| compound | symmetry | theory | G-modulus [GPa] | Young's modulus (Y) [GPa] |
|---|---|---|---|---|
| AsF | P21/m | r²SCAN+rVV10 | 16 | 40 |
| K2AgCuO4 | Immm | DFT (r2SCAN) | 17 | 43 |
| RbK2Br3 | I4/mmm | r²SCAN+rVV10 | 8 | 22 |
| BaAuGa | P6₃/mmc, no. 194 | DFT (r2SCAN) | 12 | 33 |
| Cu₄IBr₂Cl | P-42m, no. 111 | r²SCAN+rVV10 | 12 | 32 |
| SrOs₂As₂ | I4/mmm, no. 139 | r²SCAN+rVV10 | 38 | 100 |
| AgZr₃Te₆ | R-3, no. 148 | r²SCAN+rVV10 | 25 | 63 |
| YScCu₄Si₄ | P4/mmm, no. 123 | DFT (PBE) | 70 | 175 |
| Os3Ir2Cu | P-6m2 | DFT (r2SCAN) | 167 | 431 |
| TaRhSi | Pnma, no. 62 | DFT (PBE) | 119 | 306 |
| CeHSe | P6₃/mmc, no. 194 | DFT (PBE) | 46 | 112 |
| RbScBr₃ | P6₃/mmc, no. 194 | r²SCAN+rVV10 | 7 | 20 |